DFT results

Cu$_{2}$ZnBr$_{4}$ (space group P$\bar{4}$2m, No. 111) was studied in HSE, where its volume per atom equals 26 Å3/atom.